Calculated properties

| compound | case | method | remark | result |
|---|---|---|---|---|
| aqueous Ge–Si hydrolysis (cluster: Ge(SiH3)(OH)2-SiH3, model for: SiGe, reagent: H2O, assisting species: H3PO4) | 3 further explicit waters, etchant at 1 mol/L, an alternative to the lowest path found, direct path with no adduct | PBE0-D3(BJ)/SMD//B3LYP-D4 | this method missed its lab check; ωB97M-V's barriers for Ge and SiGe are far above those from measured etch rates | ΔG‡ at 25 °C (maximum rise in G from the reactants or any prior minimum) 166.9 kJ mol⁻¹ |
| Si(OH)3-NHSiH3 + H2O reaction in aqueous solution (Si–N cleavage, silicon nitride cluster model) | 3 further explicit waters, in pure water, an alternative to the lowest path found, associative path | ωB97M-V/SMD//B3LYP-D4 | this method missed its lab check; ωB97M-V's Si-N barriers are far below those from measured etch rates | ΔG‡ at 25 °C (maximum rise in G from the reactants or any prior minimum) 91.8 kJ mol⁻¹ |
| aqueous etch step in which water, assisted by HF, cleaves the Si-Si bond of the Si cluster model Si(SiH3)F2-SiH3 | 3 further explicit waters, etchant at 1 mol/L, an alternative to the lowest path found, associative path | ωB97M-V/C-PCM//B3LYP-D4 | this method missed its lab check | ΔG‡ at 25 °C (maximum rise in G from the reactants or any prior minimum) 115.3 kJ mol⁻¹ |
| Si–C cleavage reaction of Si(OH)3-CH2SiH3 (a cluster modeling SiC or SiCO) with HF in water | 1 further explicit water, etchant at 1 mol/L, dissociative path | r2SCAN-D4/SMD//B3LYP-D4 | this method missed its lab check | ΔG‡ at 25 °C (maximum rise in G from the reactants or any prior minimum) 144.1 kJ mol⁻¹; common logarithm of the transition-state theory (TST) rate per bond per second in 1 molar etchant at 25 °C -12.5 |
| aqueous cleavage of the Zn-O bond of Zn(OH)(H2O)2-OGa(OH)2(H2O) (a cluster model of an oxide of In, Ga, Zn or Sn, such as IGZO or ITO) by water | 3 further explicit waters, in pure water, hydrolysis | PBE0-D3(BJ)/SMD//B3LYP-D4 | this method missed its lab check; the metal has fewer neighbors than in many solids, so may react far more easily than its film; the metal may hold too few waters; ωB97M-V's barriers on metals are below measured ones; forms with a further bridge, which can be much lower, were left out | ΔG‡ at 25 °C (maximum rise in G from the reactants or any prior minimum) 38.5 kJ mol⁻¹; log10 of the reaction rate per bond in 1/s from the Eyring equation for pure water at 25 °C 6.1 |
| aqueous Si–N hydrolysis (cluster: Si(CH3)3-NHSiH3, model for: SiCN, reagent: H2O, assisting species: H3PO4) | 3 further explicit waters, etchant at 1 mol/L, an alternative to the lowest path found, associative path | ωB97M-V/C-PCM//B3LYP-D4 | this method missed its lab check; ωB97M-V's Si-N barriers are far below those from measured etch rates | ΔG‡ at 25 °C (maximum rise in G from the reactants or any prior minimum) 67.4 kJ mol⁻¹ |
| aqueous cleavage of the Si-O bond of Si(CH3)3-OSiH3 (a cluster model of a low-k organosilicate) by water (helped by NH4⁺) | 3 further explicit waters, etchant at 1 mol/L, direct path with no adduct | ωB97M-V/C-PCM//B3LYP-D4 | this method missed its lab check | ΔG‡ at 25 °C (maximum rise in G from the reactants or any prior minimum) 124.9 kJ mol⁻¹; common logarithm of the transition-state theory (TST) rate per bond per second in 1 molar etchant at 25 °C -9.1 |
| the aqueous cleavage of the Si-O bond of SiH3-OSiH3 (a cluster model of hydrogen silsesquioxane) by H3PO4 | 3 further explicit waters, etchant at 1 mol/L, direct path with no adduct | ωB97M-V/SMD//B3LYP-D4 | this method missed its lab check; a lower path may exist | ΔG‡ at 25 °C (maximum rise in G from the reactants or any prior minimum) 62.3 kJ mol⁻¹; common logarithm of the transition-state theory (TST) rate per bond per second in 1 molar etchant at 25 °C 1.9; log10 of the bimolecular Eyring rate constant per bond (L mol⁻¹ s⁻¹, 25 °C, dilute limit) 1.9 |
| the aqueous cleavage of the Al-O bond of Al(OH)F(H2O)-OAl(OH)2(H2O) (a cluster model of Al2O3) by F⁻ | 3 further explicit waters, etchant at 1 mol/L, a path on which the metal first binds the new group | r2SCAN-D4/SMD//B3LYP-D4 | this method missed its lab check; the metal has fewer neighbors than in many solids, so may react far more easily than its film; the metal may hold too few waters; ωB97M-V's barriers on metals are below measured ones; forms with a further bridge, which can be much lower, were left out | ΔG‡ at 25 °C (maximum rise in G from the reactants or any prior minimum) 26.7 kJ mol⁻¹; common logarithm of the transition-state theory (TST) rate per bond per second in 1 molar etchant at 25 °C 8.1 |
| water attack on cluster-modeled SiGe (GeH(SiH3)2-SiH3) with Ge-Si bond rupture in aqueous solution | 3 further explicit waters, in pure water, an alternative to the lowest path found, direct path with no adduct | ωB97M-V/C-PCM//B3LYP-D4 | this method missed its lab check; rough, as a constrained structure stands in for a saddle; ωB97M-V's barriers for Ge and SiGe are far above those from measured etch rates | ΔG‡ at 25 °C (maximum rise in G from the reactants or any prior minimum) 223.7 kJ mol⁻¹ |
| acid hydrolysis of the In–P bond in the InP cluster model InCl2(H2O)-PH2 by aqueous H3O⁺ | 3 further explicit waters, etchant at 1 mol/L, hydrolysis | ωB97M-V/SMD//B3LYP-D4 | this method missed its lab check; the metal has fewer neighbors than in many solids, so may react far more easily than its film; the metal may hold too few waters; ωB97M-V's barriers on metals are below measured ones | ΔG‡ at 25 °C (maximum rise in G from the reactants or any prior minimum) 78.7 kJ mol⁻¹; common logarithm of the transition-state theory (TST) rate per bond per second in 1 molar etchant at 25 °C -1.0 |
| aqueous cleavage of the Si-O bond of Si(OSiH3)2(OH)-OSiH3 (a cluster model of SiO2) by water (helped by NH4⁺) | 3 further explicit waters, etchant at 1 mol/L, associative path | r2SCAN-D4/SMD//B3LYP-D4 | this method missed its lab check | ΔG‡ at 25 °C (maximum rise in G from the reactants or any prior minimum) 77.6 kJ mol⁻¹; common logarithm of the transition-state theory (TST) rate per bond per second in 1 molar etchant at 25 °C -0.8 |
| Si–Si oxidation in SiF3–SiH3 (Si cluster model) by CH3COOOH(aq) | 3 further explicit waters, etchant at 1 mol/L, multistep oxidation | PBE0-D3(BJ)/SMD//B3LYP-D4 | this method missed its lab check | ΔG‡ at 25 °C (maximum rise in G from the reactants or any prior minimum) 39.0 kJ mol⁻¹; common logarithm of the transition-state theory (TST) rate per bond per second in 1 molar etchant at 25 °C 6.0 |
| the aqueous cleavage of the Zn-O bond of Zn(OH)(H2O)2-OZn(OH)(H2O)2 (a cluster model of an oxide of In, Ga, Zn or Sn, such as IGZO or ITO) by H2PO4⁻ | 3 further explicit waters, etchant at 1 mol/L, a path on which the metal first binds the new group | LC-ωPBE-D3(BJ)/SMD//B3LYP-D4 | this method missed its lab check; the metal has fewer neighbors than in many solids, so may react far more easily than its film; the metal may hold too few waters; ωB97M-V's barriers on metals are below measured ones; forms with a further bridge, which can be much lower, were left out | ΔG‡ at 25 °C (maximum rise in G from the reactants or any prior minimum) 26.0 kJ mol⁻¹; common logarithm of the transition-state theory (TST) rate per bond per second in 1 molar etchant at 25 °C 8.2 |
| Si-N bond breaking by HF(aq) in SiCN modeled as a Si(NH2)3-N(CH3)2 cluster | 3 further explicit waters, etchant at 1 mol/L, associative path | r2SCAN-D4/SMD//B3LYP-D4 | this method missed its lab check; ωB97M-V's Si-N barriers are far below those from measured etch rates | ΔG‡ at 25 °C (maximum rise in G from the reactants or any prior minimum) 25.9 kJ mol⁻¹; common logarithm of the transition-state theory (TST) rate per bond per second in 1 molar etchant at 25 °C 8.3 |
| the aqueous cleavage of the Si-Si bond of SiH(SiH3)(OH)-SiH3 (a cluster model of silicon) by H3PO4 | 3 further explicit waters, etchant at 1 mol/L, an alternative to the lowest path found, direct path with no adduct | DLPNO-CCSD(T)/CBS//B3LYP-D4 plus ωB97M-V/SMD solvation | this method missed its lab check | ΔG‡ at 25 °C (maximum rise in G from the reactants or any prior minimum) 128.3 kJ mol⁻¹ |
| wet-chemical step in which aqueous OH⁻ breaks the Si-Br bond on post-halogen-etch silicon (modeled as the cluster SiH2(SiH3)-Br) | 3 further explicit waters, etchant at 1 mol/L, direct path with no adduct | ωB97M-V/SMD//B3LYP-D4 | this method missed its lab check; rough, as its top isn't a saddle | ΔG‡ at 25 °C (maximum rise in G from the reactants or any prior minimum) 31.1 kJ mol⁻¹; common logarithm of the transition-state theory (TST) rate per bond per second in 1 molar etchant at 25 °C 7.3; log10 of the bimolecular Eyring rate constant per bond (L mol⁻¹ s⁻¹, 25 °C, dilute limit) 7.3 |
| the aqueous cleavage of the Si-O bond of Si(NHSiH3)2(OH)-OSiH3 (a cluster model of silicon oxynitride) by H3PO4 | 3 further explicit waters, etchant at 1 mol/L, associative path | LC-ωPBE-D3(BJ)/SMD//B3LYP-D4 | this method missed its lab check | ΔG‡ at 25 °C (maximum rise in G from the reactants or any prior minimum) 59.8 kJ mol⁻¹; common logarithm of the transition-state theory (TST) rate per bond per second in 1 molar etchant at 25 °C 2.3 |
| breaking of the germanium-hydrogen bond in Ge(SiH3)2F-H (a molecular model of SiGe) by the F⁻ ion in water | 3 further explicit waters, etchant at 1 mol/L, an alternative to the lowest path found, associative path | r2SCAN-D4/SMD//B3LYP-D4 | this method missed its lab check; rough, as a constrained structure stands in for a saddle; ωB97M-V's barriers for Ge and SiGe are far above those from measured etch rates | ΔG‡ at 25 °C (maximum rise in G from the reactants or any prior minimum) 130.8 kJ mol⁻¹ |
| Si-Ge bond breaking by HF(aq) in SiGe modeled as a SiH(GeH3)(SiH3)-GeH3 cluster | 3 further explicit waters, etchant at 1 mol/L, an alternative to the lowest path found, associative path | ωB97M-V/C-PCM//B3LYP-D4 | this method missed its lab check; ωB97M-V's barriers for Ge and SiGe are far above those from measured etch rates | ΔG‡ at 25 °C (maximum rise in G from the reactants or any prior minimum) 119.8 kJ mol⁻¹ |
| Si-O cleavage by aqueous HF/CH3COOH in a Si(OSiH3)2(OH)-OSiH3 cluster representing SiO2 | 3 further explicit waters, etchant at 1 mol/L, its parts already together, an alternative to the lowest path found, associative path | r2SCAN-D4/SMD//B3LYP-D4 | this method missed its lab check | ΔG‡ at 25 °C (maximum rise in G from the reactants or any prior minimum) 42.5 kJ mol⁻¹ |
| In-N bond breaking by HBr(aq) in InN modeled as an In(OH)2(H2O)-NH2 cluster | 3 further explicit waters, etchant at 1 mol/L, its parts already together, a path on which the metal first binds the new group | ωB97M-V/C-PCM//B3LYP-D4 | this method missed its lab check; the metal has fewer neighbors than in many solids, so may react far more easily than its film; the metal may hold too few waters; ωB97M-V's barriers on metals are below measured ones | ΔG‡ at 25 °C (maximum rise in G from the reactants or any prior minimum) 40.8 kJ mol⁻¹; decadic logarithm of the Eyring–Polanyi rate per bond in s⁻¹ at 25 °C with the pre-formed etchant complex at 1 mol dm⁻³ 5.7 |
| aqueous cleavage of the Si-Si bond of SiH(OH)-SiH2 in the ring SiH(OH)(SiH2)3 (a cluster model of amorphous silicon) by water | 3 further explicit waters, in pure water, direct path with no adduct | r2SCAN-D4/SMD//B3LYP-D4 | this method missed its lab check | ΔG‡ at 25 °C (maximum rise in G from the reactants or any prior minimum) 61.7 kJ mol⁻¹; log10 of the reaction rate per bond in 1/s from the Eyring equation for pure water at 25 °C 2.0 |
| the aqueous cleavage of the Ga-O bond of Ga(OH)2(H2O)-OZn(OH)(H2O)2 (a cluster model of an oxide of In, Ga, Zn or Sn, such as IGZO or ITO) by HF2⁻ | 3 further explicit waters, etchant at 1 mol/L, a path on which the metal first binds the new group | LC-ωPBE-D3(BJ)/SMD//B3LYP-D4 | this method missed its lab check; the metal has fewer neighbors than in many solids, so may react far more easily than its film; the metal may hold too few waters; ωB97M-V's barriers on metals are below measured ones; forms with a further bridge, which can be much lower, were left out | ΔG‡(25 °C, largest rise from reactants or any earlier minimum, incl. off-path) 24.7 kJ mol⁻¹; common logarithm of the transition-state theory (TST) rate per bond per second in 1 molar etchant at 25 °C 8.5 |